DFT results

WSTe (P-3m1, No. 164), (0001) plane strained biaxially by +2.4% by r2SCAN+rVV10 → computed smallest direct gap 1.317 eV